Simulation summary

According to PBEsol, NaTiNBr [R3m] (-1% biaxial strain in the (11-20) plane) has a perpendicular strain ε_⊥ along the (11-20) normal of 0.431 %.
At the PBE level, Ti2Al3C4 [P63/mmc] (-0.5% biaxial strain in the (11-20) plane) shows a perpendicular strain ε_⊥ along the (11-20) normal of 0.283 %.
According to PBEsol, Sn5GeSi4 [R3m] (-2% biaxial strain in the (11-20) plane) has a perpendicular strain ε_⊥ along the (11-20) normal of 1.897 %.
According to PBE, HfCoGe2Si2 [R3m] (-2% biaxial strain in the (11-20) plane) has a perpendicular strain ε_⊥ along the (11-20) normal of 1.881 %.